When CdZn₅STe₅ (#156) is calculated with SevenNet-l3i5 (machine-learned potential), the elastic constant C44 is 15.22 GPa.

We ran PET-OMat-S+D3(BJ) (machine-learned potential) on Mo₄S₃Se₃Te₂ (#156) and found that its elastic constant C44 is 15.85 GPa and its Poisson's ratio (Hill average) is 0.247.

We ran PET-OMAD-S (machine-learned potential) on AlB₂ (#191) (at the lattice parameters of MgB₂) and found that its elastic constant C44 is 0.63 GPa.

When MgCdZn3Te5 (R3m) is calculated with PET-OMat-S (machine-learned potential), the elastic constant C44 is 14.13 GPa.